Formula & Space group & Case & Method & Remark & Cross-section at the first peak of the S K edge by the Bethe-Salpeter equation [Mb] \\
\hline
In5P3S3 & No. 25 & - & the Bethe-Salpeter equation for an X-ray absorption spectrum (on r2SCAN's bands) & at one of S's 2 sites & 0.36 \\
HgZn2S3 & No. 36 & - & the Bethe-Salpeter equation for an X-ray absorption spectrum (on r2SCAN's bands) & - & 0.14 \\
CsPrS2 & No. 194 & - & the Bethe-Salpeter equation for an X-ray absorption spectrum (on r2SCAN's bands) & - & 0.17 \\
CuPt2S4 & No. 10 & - & the Bethe-Salpeter equation for an X-ray absorption spectrum (on r2SCAN's bands) & at one of S's 3 sites & 0.33 \\
alpha-P4S4 & No. 15 & - & the Bethe-Salpeter equation for an X-ray absorption spectrum (on r2SCAN's bands) & at one of S's 3 sites & 0.38 \\
Na2Pb3S4 & C2/m & element: S, site: S2 & the Bethe-Salpeter equation for an X-ray absorption spectrum (on r2SCAN's bands) & - & 0.33 \\
AgInSeS & No. 24 & - & the Bethe-Salpeter equation for an X-ray absorption spectrum (on r2SCAN's bands) & - & 0.20 \\
AgAlSnS4 & No. 82 & - & the Bethe-Salpeter equation for an X-ray absorption spectrum (on r2SCAN's bands) & - & 0.21 \\
PrSmS3 & No. 62 & - & the Bethe-Salpeter equation for an X-ray absorption spectrum (on r2SCAN's bands) & at one of S's 3 sites & 0.20 \\